Simulation summary

- AuBNb in P-62m: GGA-PBEsol formation enthalpy -0.03 eV per atom
- SrAuP in P-6m2: r²SCAN formation enthalpy -1.03 eV per atom
- chalcopyrite AgSe2Tl in I-42d: PET-OMAD-S (machine-learned potential) softest optical mode frequency at q = 0 (negative if unstable) 32.63 cm⁻¹
- Y3RhAl3Ge2 in P-62m: GGA-PBEsol bulk resistivity at room temperature 38.0 μΩ cm
- GeO8Si2Sn in Cmm2: DD-RSH-CAM computed E_gap 5.98 eV
- Ba2SnO4 in Pbam: r2SCAN+rVV10 m_e* 0.40 m0
- Al2NbTi in P4/mmm: r²SCAN density of electronic states g(E) within roughly 0.2 eV on either side of the Fermi level 0.559 states/eV per atom, avg. Fermi velocity v_F 5.032 10⁵ m/s, Drude plasma energy ħω_p averaged over directions 5.234 eV, ab-plane unscreened plasma frequency 5.072 eV, c-axis unscreened plasma energy 5.545 eV, ρ × λ (directional average) 10.59 10⁻¹⁶ Ω m²
- S2Se4Sn3 in P-3m1, same cell size and shape as Zr3S2Se4: rVV10 computed E_gap 0.31 eV
- Al2CdSe6Zn2 in P1: r²SCAN ρ_calc 4.624 g/cm^3, mean nearest-neighbor separation 2.412 Å, lattice parameter a 7.001 Å, cell length b 7.006 Å, lattice constant c 7.619 Å, mean Zn–neighbor distance (4 nearest neighbors) 2.461 Å
- Ag2ZnSnS3Te in Cm: r2SCAN+rVV10 computed lowest direct band-gap energy E_dir 0.299 eV
- Sr2LaTaO6 in R-3: CAM-B3LYP computed E_gap 8.35 eV
- Li2HOCl in P4mm: AFQMC atomization energy per atom 3.807 eV per atom
- GaPtSr in P-6m2: PET-OMAD-S (machine-learned potential) volume per atom 23.6 Å³/atom
- Ag3CaGa2 in Cmmm, (001)-plane biaxial strain: -2%: r²SCAN longest Ag–neighbour distance in the first coordination sphere 3.353 Å, ε_zz (z normal to the (001) plane) 1.241 %
- Bi2Sn2Te5 in Cm: N12 formation enthalpy -0.20 eV per atom
- TiIrP in F-43m: AM05 directionally averaged hole effective mass (harmonic mean) 0.489 m0
- SnGe in C2/m: LDA softest optical mode frequency at q = 0 (negative if unstable) 45.10 cm⁻¹
- CuGaS2 in R-3m: MACE-MPA-0 (machine-learned potential) C44 7.79 GPa, Poisson's ratio (Hill) 0.371
- Ba3O2P2Te6 in P-3m1: MACE-MPA-0+D3(BJ) (machine-learned potential) (remark: without LO-TO splitting) highest optical phonon frequency at Γ 1002 cm⁻¹
- IrLu in P63/mmc, uniaxial strain ∥ [0001]: -1.2%: GGA-PBEsol density of electronic states g(E) within roughly 0.2 eV on either side of the Fermi level 0.956 states/eV per atom, avg. Fermi velocity v_F 3.924 10⁵ m/s, E(ε) − E(0) 0.816 meV per atom, stress along the uniaxial loading direction (positive for tension) -1.409 GPa
- Ga2LaNi4Y in P-6m2: AM05 computed E_gap 0.00 eV
- Ba2H2S in I4/mmm: HSE06 formation enthalpy -1.19 eV per atom
- Ge6PbSi2Sn7 in Pm: HSE06 formation enthalpy 0.12 eV per atom
- Mg2N4TaTi in P2/m: HSE06 density of electronic states g(E) within roughly 0.2 eV on either side of the Fermi level 0.196 states/eV per atom